CuAg2In (I4/mmm); optB88-vdW; lowest optical phonon frequency at Γ (imaginary shown as negative): 70.61 cm⁻¹
tetrafluorosilane (I-43m); r2SCAN+D3(BJ); lowest optical phonon frequency at Γ (imaginary shown as negative): 136.3 cm⁻¹
Pb2AlTaO6 (Fm-3m), pressurized to 4.5 GPa; r2SCAN meta-GGA; lowest optical phonon frequency at Γ (imaginary shown as negative): 50.57 cm⁻¹
SnAlSe (P4/nmm); r2SCAN meta-GGA (remark: doubtful: it relaxed to a cell whose proportions differ from the given one's by over 8%); lowest optical phonon frequency at Γ (imaginary shown as negative): -71.27 cm⁻¹